Computed values

When a phosphorus atom occupying a sulfur lattice site (PS) in Al2LiAsS2 (Cmc21, #36) is calculated with the study of a defect (r²SCAN, along one configuration coordinate), the acceptor-related photoluminescence bandwidth (room temperature) is 0.39 eV and the Huang–Rhys parameter S of the defect center is 10.6. When Sb on Te's site in HgCd4Te5 (R3m) is calculated with the study of a defect (r²SCAN+rVV10, along one configuration coordinate), the acceptor-related photoluminescence bandwidth (room temperature) is 0.19 eV. We ran the study of a defect (r²SCAN, along one configuration coordinate) on a potassium atom occupying a barium lattice site (KBa) in BaSe (P63/mmc, #194) and found that its acceptor-related photoluminescence bandwidth (room temperature) is 0.37 eV and its Huang–Rhys parameter S of the defect center is 31.3. When N on O's site in Na2TlVO4 (I-42m) is calculated with r²SCAN, the acceptor-related photoluminescence bandwidth (room temperature) is 0.60 eV. We ran the study of a defect (r²SCAN, along one configuration coordinate) on a potassium atom occupying a barium lattice site (KBa) in ZrPtBa3Se3S3 (Cc, #9) and found that its acceptor-related photoluminescence bandwidth (room temperature) is 0.36 eV and its Huang–Rhys parameter S of the defect center is 19.0. When a boron atom occupying a carbon lattice site (BC) in Ge3Si37C40 (Cm, #8) is calculated with the study of a defect (r²SCAN+rVV10, along one configuration coordinate), the acceptor-related photoluminescence bandwidth (room temperature) is 0.32 eV and the Huang–Rhys parameter S of the defect center is 2.4. When a phosphorus atom occupying a sulfur lattice site (PS) in ZnMg3S4 (Pmn21, #31) is calculated with the study of a defect (r²SCAN, along one configuration coordinate), the acceptor-related photoluminescence bandwidth (room temperature) is 0.43 eV and the Huang–Rhys parameter S of the defect center is 14.7. We ran the study of a defect (r²SCAN+rVV10, along one configuration coordinate) on a silver atom occupying a cadmium lattice site (AgCd) in CdMg4Te5 (I-4, #82) and found that its acceptor-related photoluminescence bandwidth (room temperature) is 0.27 eV and its Huang–Rhys parameter S of the defect center is 8.6. We ran the study of a defect (r²SCAN+rVV10, along one configuration coordinate) on a selenium atom occupying a bromine lattice site (SeBr) in ZrHfBr8 (P2, #3) and found that its acceptor-related photoluminescence bandwidth (room temperature) is 0.51 eV and its Huang–Rhys parameter S of the defect center is 40.8. When a phosphorus atom occupying a sulfur lattice site (PS) in ZnCdMg2S4 (Pmn21, #31) is calculated with the study of a defect (r²SCAN, along one configuration coordinate), the acceptor-related photoluminescence bandwidth (room temperature) is 0.44 eV and the Huang–Rhys parameter S of the defect center is 17.0. We ran the study of a defect (r²SCAN, along one configuration coordinate) on an arsenic atom occupying a selenium lattice site (AsSe) in Be3ZnSe4 (Pmn21, #31) and found that its acceptor-related photoluminescence bandwidth (room temperature) is 0.37 eV and its Huang–Rhys parameter S of the defect center is 8.3. We ran the study of a defect (r²SCAN, along one configuration coordinate) on a nickel atom occupying a copper lattice site (NiCu) in wurtz-stannite ZnCu2SiS4 and found that its acceptor-related photoluminescence bandwidth (room temperature) is 0.27 eV and its Huang–Rhys parameter S of the defect center is 6.2. We ran the study of a defect (r²SCAN+rVV10, along one configuration coordinate) on B on C's site in GeSi14C15 (Cm) and found that its acceptor-related photoluminescence bandwidth (room temperature) is 0.40 eV and its Huang–Rhys parameter S of the defect center is 4.1. When a lithium atom occupying a zinc lattice site (LiZn) in AlBe2Zn12Mg4CuTe20 (I-4, #82) is calculated with the study of a defect (r²SCAN, along one configuration coordinate), the acceptor-related photoluminescence bandwidth (room temperature) is 0.19 eV. When a carbon atom occupying a nitrogen lattice site (CN) in beta-HfNBr (R-3m, #166) is calculated with the study of a defect (r²SCAN+rVV10, along one configuration coordinate), the acceptor-related photoluminescence bandwidth (room temperature) is 0.45 eV and the Huang–Rhys parameter S of the defect center is 10.7. We ran the study of a defect (r²SCAN+rVV10, along one configuration coordinate) on a phosphorus atom occupying a sulfur lattice site (PS) in Zn3CdS4 (Pmn21, #31) and found that its acceptor-related photoluminescence bandwidth (room temperature) is 0.34 eV and its Huang–Rhys parameter S of the defect center is 12.0. When P on S's site in AgGaAl2S5 (P21) is calculated with the study of a defect (r²SCAN, along one configuration coordinate), the acceptor-related photoluminescence bandwidth (room temperature) is 0.32 eV and the Huang–Rhys parameter S of the defect center is 8.4. We ran the study of a defect (r²SCAN, along one configuration coordinate) on a boron atom occupying a silicon lattice site (BSi) in AlSi3C3N (P3m1, #156) and found that its acceptor-related photoluminescence bandwidth (room temperature) is 0.61 eV and its Huang–Rhys parameter S of the defect center is 15.3. When a nitrogen atom occupying an oxygen lattice site (NO) in perovskite RhLaO3 is calculated with the study of a defect (r²SCAN, along one configuration coordinate), the acceptor-related photoluminescence bandwidth (room temperature) is 0.36 eV and the Huang–Rhys parameter S of the defect center is 8.0. When an arsenic atom occupying a selenium lattice site (AsSe) in BeMgSe2 (I-42d, #122) is calculated with the study of a defect (r²SCAN, along one configuration coordinate), the acceptor-related photoluminescence bandwidth (room temperature) is 0.39 eV and the Huang–Rhys parameter S of the defect center is 10.1. We ran the study of a defect (r²SCAN, along one configuration coordinate) on an arsenic atom occupying a selenium lattice site (AsSe) in GaMgCuSrSe4 (I-4, #82) and found that its acceptor-related photoluminescence bandwidth (room temperature) is 0.32 eV and its Huang–Rhys parameter S of the defect center is 17.7. We ran the study of a defect (r²SCAN, along one configuration coordinate) on a nickel atom occupying a copper lattice site (NiCu) in Cu2Rb2TeS (Pmmn, #59) and found that its acceptor-related photoluminescence bandwidth (room temperature) is 0.31 eV and its Huang–Rhys parameter S of the defect center is 23.2. We ran the study of a defect (r²SCAN+rVV10, along one configuration coordinate) on a carbon atom occupying a nitrogen lattice site (CN) in ZrHfN2IBr (P21/m, #11) and found that its acceptor-related photoluminescence bandwidth (room temperature) is 0.37 eV and its Huang–Rhys parameter S of the defect center is 5.9. When a phosphorus atom occupying a sulfur lattice site (PS) in Zn3Li4S5 (P-4m2, #115) is calculated with r²SCAN, the acceptor-related photoluminescence bandwidth (room temperature) is 0.30 eV.